Computed values

At the PBE level, the (100) surface of HfO2 in P42/nmc (5.4 Å film) shows a VBM depth below vacuum of 4.81 eV.
At the PBEsol level, the (100) facet of GaPO4 in I-4 (film thickness 7.4 Å) shows a VBM depth below vacuum of 8.59 eV.
At the PBEsol level, the (001) facet of CaMgSi in Pnma (film thickness 4.1 Å) shows a VBM depth below vacuum of 2.67 eV.
According to PBE, a thin (010)-oriented layer of InGaAlAs3 (film thickness ca. 10 Å, Miller indices {100} in the underlying tetragonal lattice, P substitution at the outermost As positions) has a VBM depth below vacuum of 5.10 eV.
According to WC, a sheet of Ga6Se3Te2S (remark: doubtful) has a VBM depth below vacuum of 5.69 eV.
According to HSEsol, a freestanding sheet of 4H-SnS2 (3-layer) has a VBM depth below vacuum of 7.28 eV. Measurements on SnS2 (P-3m1) find an ionisation energy of 6.44 eV (single crystal, 300 K, slight surface contamination, possible band bending, XPS).
At the PBEsol level, the (11-20) facet of w-BN in P6_3mc (film thickness 6.4 Å) shows a VBM depth below vacuum of 6.52 eV.
According to HSE06, the (11-20) facet of CdSiCS in P3m1 (film thickness 10.0 Å) has a VBM depth below vacuum of 5.24 eV.
According to WC, the (001) facet of α-cristobalite GeO2 (film thickness 18.0 Å) has a VBM depth below vacuum of 7.99 eV.
According to rSCAN, the (010) facet of Hg2ZnTe3 in Imm2 (film thickness 13.8 Å) has a VBM depth below vacuum of 5.23 eV.
At the HSE06@PBE level, a sheet of Ga2TeSe in P3m1 (3 layers) (remark: doubtful) shows a VBM depth below vacuum of 5.49 eV.
At the LDA level, a freestanding sheet of As2Se3 (remark: doubtful: it relaxed to a cell whose proportions differ from the given one's by over 8%) shows a VBM depth below vacuum of 4.97 eV.
At the SCAN level, a thin (111)-oriented layer of Ag2O (roughly 8 Å in thickness, outermost O sites occupied by Se) shows a VBM depth below vacuum of 5.38 eV.
At the PBEsol level, the (100) facet of AlGa2N3 in Imm2 (film thickness 6.3 Å) shows a VBM depth below vacuum of 5.83 eV.
According to r2SCAN, the (11-20) facet of cadmoselite (CdSe) (film thickness 6.4 Å) has a VBM depth below vacuum of 6.09 eV. When CdSe (wurtzite, P63mc) is measured, the ionisation energy is 6.62 eV (photothreshold).
According to LDA, the (110) facet of chalcopyrite CuGaSe2 (film thickness 7.8 Å) has a VBM depth below vacuum of 5.33 eV.